Ir Σ11(113) GB + N (interstitial, site 3); r2SCAN; segregation energy per defect -1.25 eV; excess volume 0.742 Å
C hopping along Si⁰-Si³⁺-O at a Si(110)/SiO2 interface, model H (entry 38: Si-Si 2.33 Å, Si-O-Si 137°); HSE06 (VASP, on relaxed structures, arrangements: 8, force limit: 0.02); energy change in the hop 3.16 eV
As for Si in plane 5 (site 1, with 4 Si as neighbours) at a contact of amorphous Mo0.33Si0.67 on Si, sample 1; HSE06 with spin–orbit coupling; segregation energy from the bulk -0.44 eV; shift of the electron barrier -0.848 eV
O-covered Os–Ir–Os(0001) surface; the mean of r2SCAN and BEEF-vdW; O adsorption energy at 1/4 ML -2.59 eV; change in work function at 1/4 ML -0.04 eV; energy of swapping the top two layers under oxygen 0.044 eV/atom
Sn for Si in plane 4 (site 1, with 2 Ge and 2 Si as neighbours) at a contact of amorphous Ti0.50(Si,Ge)0.50 on Si0.5Ge0.5, sample 13; r2SCAN (our DFT code, on VASP's structure, k points: 4, spin orbit: False); segregation energy from the bulk -0.03 eV; shift of the electron barrier -0.05 eV
O/Pd(111) at +5% strain; r2SCAN (VASP, free layers: 3, k points: 12, layers: 7); O adsorption energy at 1/4 ML -1.71 eV
As moving along the O-Si⁴⁺-O linkage at the (111) Si/SiO₂ boundary strained by +3.7% (structure E, system charge +1, around site 34, 155° and 145° Si-O-Si bridges); HSE06 (CP2K, on a learned potential's structure); formation energy relative to the atom in crystalline Si and a host with the same charge 2.31 eV
oxygen adsorbed on Ru(0001) after dosing 100 L O₂ at 300 K; kinetic Monte Carlo on r2SCAN (VASP); oxygen coverage 0.64 ML
a Σ5(210) grain boundary in Cu with S for its roomy atom; r2SCAN (our DFT code, on a learned potential's structure, cutoff ev: 550, lead ang: 30, mesh ang: 28, transmission mesh ang: 130); specific resistance 0.854 fΩ m²
Si jump around site 16 (Si-O-Si bond angles of 139° and 152°) along O-Si⁴⁺-O in Si(111)/SiO₂ interface model A; HSE06 (VASP, on relaxed structures, arrangements: 3, test path: True); migration barrier 2.35 eV
Al for Si in the film (site 1, with 2 Ti and 4 Si as neighbours) at a contact of amorphous Ti0.50Si0.50 on Si, sample 6; r2SCAN; volume added by the dopant 3.25 Å³; energy left once the dopant is taken out 0.00073 eV; volume change left once the dopant is taken out, in size 0.15 Å³
diffusion of sulfur via Si⁰–Si²⁺–O in Si(001)/SiO₂ interface model B (entry 45, d(Si–Si) = 2.33 Å, ∠Si–O–Si = 149°); r2SCAN (VASP, on a learned potential's structure, mesh: 4); migration barrier 2.78 eV
oxygen adsorbed on Os(0001) after dosing 100 L O₂ at 300 K; kinetic Monte Carlo on BEEF-vdW (Quantum ESPRESSO, hop ceiling: 0.01, runs: 64); oxygen coverage 0.66 ML
W Σ19(116) GB with Cl substituting for W at the open site; r2SCAN (our DFT code, on a learned potential's structure, grain ang: 15, mesh ang: 32, relaxed ang: 10); segregation energy per defect -3.10 eV
As-doped a-Ti₀.₆₂Si₀.₃₈/Si contact (sample 1, dopant on Si site 8 in the film, coordination 6 Ti + 2 Si); r2SCAN (our DFT code, unrelaxed, k points: 2); segregation energy from the bulk -0.63 eV; shift of the electron barrier -0.05 eV
single molecule of H₂(H₃SiO)Si-OSiH₃; CCSD(T) at the basis limit; Si-O bond energy 6.020 eV; reaction energy with an F atom -0.910 eV; reaction energy with a CF radical -1.786 eV
Si²⁺–O–Si³⁺ migration path of fluorine across bridge 8 (Si–O–Si = 135°) at the model C Si(110)–SiO₂ interface (-1 charge state); HSE06; migration barrier 1.60 eV
a-Ti₀.₅₀(Si,Ge)0.50/Si₀.₅Ge₀.₅ interface model 22 with Sb_Ge in plane 5 (site 3, first shell of 2 Ge and 2 Si); r2SCAN (VASP, relaxed); segregation energy from the bulk -0.33 eV; shift of the electron barrier -0.855 eV; volume added by the dopant 7.23 Å³
substitutional B on Si site 1 (4 Si neighbors) in the film of the amorphous Ti₀.₃₃Si₀.₆₇/Si contact (sample 3); HSE06 with spin–orbit coupling; segregation energy from the bulk -0.45 eV; shift of the electron barrier 0.330 eV
O₂ on the Re(0001) surface with 1/4 monolayer of preadsorbed oxygen; BEEF-vdW (Quantum ESPRESSO) (remark: may be unconverged); work function before O2 arrives 5.45 eV
chemisorbed O on 1 ML W/Os(0001); RPA (VASP, free layers: 2, layers: 4); O adsorption energy at 1/4 ML -4.29 eV
oxygen adsorbed on an Ir bilayer on Rh(111) at a strain of -3.7%; r2SCAN (VASP, free layers: 3, k points: 12, layers: 7); O adsorption energy at 1/4 ML -1.55 eV
O hopping along Si⁰-Si³⁺-O at a Si(001)/SiO2 interface, model B (entry 41: Si-Si 2.36 Å, Si-O-Si 148°) with charge +1; HSE06; migration barrier 6.21 eV
oxygen on a monolayer of Pd on Au(111), after 100 L of O2 at 300 K; r2SCAN (VASP); adsorption energy of the last O atoms -1.45 eV; mean O adsorption energy -1.53 eV
(10-12) GB in Ru (configuration 2) with one C atom at interstitial site 3 and another replacing Ru at the expanded site; HSE06 (our DFT code, on a learned potential's structure, coarse mesh); segregation energy per defect -0.0500 eV; boundary energy 1.54 J/m²
potassium diffusion via the Si²⁺–O–Si⁴⁺ bridge (across site 15, ∠Si–O–Si = 142°) in Si(001)/SiO₂ interface model A; HSE06 (VASP, on relaxed structures); formation energy relative to the atom in crystalline Si -6.48 eV
O* on -1.3%-strained Zr_ML/Hf/Zr(0001); r2SCAN (our DFT code, four layers); O adsorption energy at 1/4 ML -6.18 eV
Σ9(114) boundary in tungsten with its spacious atomic site left vacant; r2SCAN (our DFT code, on a learned potential's structure, mesh ang: 24); segregation energy per defect -3.33 eV
H₃Si-SiH₂CH₃ bond activation by insertion of Al(CH₃); CCSD(T) at the basis limit; insertion barrier 81.23 kJ/mol; reaction energy -106.36 kJ/mol
atomic oxygen on the Cu monolayer supported on Rh/Ru(0001) at a strain of +3%; RPA (VASP, k points: 12); O adsorption energy from 1/2 to 1 ML 0.35 eV
oxygen on Co(0001), after 100 L of O2 at 250 K; kinetic Monte Carlo on r2SCAN (VASP, hop ceiling: 0.16); oxygen coverage 0.36 ML
a Σ3 twist (110) grain boundary in Cu with O for its tight atom; r2SCAN (our DFT code, on a learned potential's structure); specific resistance 0.586 fΩ m²